Computed values

Calculations on V_O defect in amorphous InGaZnO₄ generated with a cooling rate of 270 K/ps (168-atom sample no. 4) with r2SCAN (remark: a learned potential made the glass; not checked against measurements; the RPA puts such levels lower in energy) yield a (+2/0) charge transition level below the conduction band minimum, between the most stable site of each charge state of -0.59 eV.